With PET-OMat-S (machine-learned potential), we obtain for KLiIn₂Se₄ (I4̄) (remark: doubtful: it relaxed to a cell whose proportions differ from the given one's by over 8%) an isotropic shear modulus μ (Hill approximation) of 6.67 GPa, a polycrystalline Young's modulus (Hill) of 18.23 GPa, an elastic constant C11 of 40.05 GPa, an elastic constant C12 of 20.33 GPa, an elastic constant C13 of 20.89 GPa and an elastic constant C33 of 20.40 GPa.
With PET-OMAD-S (machine-learned potential), we obtain for Zr₂TaRu₆Al₃ (Cmmm) an isotropic shear modulus μ (Hill approximation) of 103.0 GPa, a polycrystalline Young's modulus (Hill) of 264.5 GPa, a ν (Hill average) of 0.283, a polycrystalline longitudinal sound velocity of 5.889 km/s, a S-wave velocity of the polycrystalline material of 3.238 km/s and an elastic-constant Debye temperature TD of 437.7 K.
With PET-OMat-S (machine-learned potential), we obtain for ReMoB₂ (Amm2) an isotropic shear modulus μ (Hill approximation) of 147.1 GPa, a polycrystalline Young's modulus (Hill) of 382.4 GPa, a ν (Hill average) of 0.300, a polycrystalline longitudinal sound velocity of 6.476 km/s, a S-wave velocity of the polycrystalline material of 3.460 km/s and an elastic-constant Debye temperature TD of 529.4 K.
Calculations on RuAu (P3̄m1) with PET-OMAD-S (machine-learned potential) yield an isotropic shear modulus μ (Hill approximation) of 68.89 GPa, a polycrystalline Young's modulus (Hill) of 186.5 GPa, an elastic constant C11 of 374.8 GPa, an elastic constant C12 of 185.9 GPa, an elastic constant C13 of 132.0 GPa and an elastic constant C33 of 292.9 GPa.
Calculations on CsKAuP (P2₁/m) with DFT-PBEsol yield an isotropic shear modulus μ (Hill approximation) of 8.82 GPa, a polycrystalline Young's modulus (Hill) of 23.30 GPa, an ω_max(Γ) of the simulation cell of 310.8 cm-1, a ν (Hill average) of 0.321, a polycrystalline longitudinal sound velocity of 2.473 km/s and a S-wave velocity of the polycrystalline material of 1.271 km/s.
With PET-MAD-S 1.6 (machine-learned potential), we obtain for BaZnSi₃ (I4̄m2) an isotropic shear modulus μ (Hill approximation) of 26.59 GPa, a polycrystalline Young's modulus (Hill) of 69.76 GPa, an elastic constant C11 of 96.31 GPa, an elastic constant C12 of 49.52 GPa, an elastic constant C13 of 48.30 GPa and an elastic constant C33 of 76.06 GPa.
With DFT-PBEsol, we obtain for Ta₃TiC₂Sn₂ (P3m1) an isotropic shear modulus μ (Hill approximation) of 62.71 GPa, a polycrystalline Young's modulus (Hill) of 163.1 GPa, an elastic constant C11 of 212.8 GPa, an elastic constant C12 of 47.77 GPa, an elastic constant C13 of 166.2 GPa and an elastic constant C33 of 266.9 GPa.
Calculations on Cs₂K₂H₃Br (Pmmm) with DFT (LDA) yield an isotropic shear modulus μ (Hill approximation) of 7.86 GPa, a polycrystalline Young's modulus (Hill) of 19.99 GPa, an ω_max(Γ) of the simulation cell of 740.5 cm-1, a ν (Hill average) of 0.271, a polycrystalline longitudinal sound velocity of 2.913 km/s and a S-wave velocity of the polycrystalline material of 1.633 km/s.
Calculations on Ta₄NiIr₇ (C2/m) with MACE-MPA-0 (machine-learned potential) yield an isotropic shear modulus μ (Hill approximation) of 142.2 GPa, a polycrystalline Young's modulus (Hill) of 371.9 GPa, an ω_max(Γ) of the simulation cell of 192.9 cm-1, a mixing enthalpy with respect to Cmmm TaIr₂ and Cmmm TaNi₂ of -13.12 meV atom⁻¹, a ν (Hill average) of 0.308 and a polycrystalline longitudinal sound velocity of 5.139 km/s.
Calculations on MgZrNi₄ (F4̄3m) with MACE-MPA-0 (machine-learned potential) yield an isotropic shear modulus μ (Hill approximation) of 73.13 GPa, a polycrystalline Young's modulus (Hill) of 189.3 GPa, an elastic constant C11 of 230.2 GPa, an elastic constant C12 of 115.4 GPa, an elastic constant C44 of 85.98 GPa and a ν (Hill average) of 0.295.
Calculations on Sr₄N₂ClI (R3̄m) with DFT-PBEsol yield an isotropic shear modulus μ (Hill approximation) of 29.99 GPa, a polycrystalline Young's modulus (Hill) of 74.91 GPa, an elastic constant C11 of 96.35 GPa, an elastic constant C12 of 30.38 GPa and an elastic constant C13 of 26.62 GPa.
With DFT-HSE06, we obtain for SrCo₃AlGa (P6₃/mmc) (remark: doubtful) an isotropic shear modulus μ (Hill approximation) of 44.06 GPa, a polycrystalline Young's modulus (Hill) of 109.9 GPa, an ω_max(Γ) of the simulation cell of 340.8 cm-1, a mixing enthalpy with respect to P6/mmm SrCo₃Ga₂ and P6/mmm SrCo₃Al₂ of 2.761 meV atom⁻¹, a ν (Hill average) of 0.247 and a polycrystalline longitudinal sound velocity of 4.833 km/s.
Calculations on Sc2Se3 (R-3c) with PET-OMAD-S (machine-learned potential) yield an isotropic shear modulus μ (Hill approximation) of 30.36 GPa, a polycrystalline Young's modulus (Hill) of 79.12 GPa, an elastic constant C11 of 98.66 GPa, an elastic constant C12 of 46.57 GPa, an elastic constant C13 of 51.28 GPa and an elastic constant C33 of 107.9 GPa.
Calculations on BaSr₂CdTe₄ (Cmmm) with PET-OMat-S (machine-learned potential) yield an isotropic shear modulus μ (Hill approximation) of 14.87 GPa, a polycrystalline Young's modulus (Hill) of 38.74 GPa, a ν (Hill average) of 0.303, a polycrystalline longitudinal sound velocity of 3.175 km/s, a S-wave velocity of the polycrystalline material of 1.688 km/s and an elastic-constant Debye temperature TD of 168.2 K.
With PET-OMAD-S (machine-learned potential), we obtain for MgSn₂ (R3̄m) an isotropic shear modulus μ (Hill approximation) of 13.14 GPa, a polycrystalline Young's modulus (Hill) of 35.47 GPa, an elastic constant C11 of 56.18 GPa, an elastic constant C12 of 30.44 GPa, an elastic constant C13 of 32.86 GPa and an elastic constant C33 of 50.01 GPa.
Calculations on Ca₃Sr₃As₄P₂ (P6̄2m) with PET-OMAD-S (machine-learned potential) yield an isotropic shear modulus μ (Hill approximation) of 25.49 GPa, a polycrystalline Young's modulus (Hill) of 64.71 GPa, an elastic constant C11 of 78.31 GPa, an elastic constant C12 of 36.56 GPa, an elastic constant C13 of 27.22 GPa and an elastic constant C33 of 82.11 GPa.